First-principles data

WS₂ (tungsten disulfide), isolated sheet, two monolayers stacked with a 180° twist, sulfur above sulfur by PBE+D3(BJ) => ionization energy 5.50 eV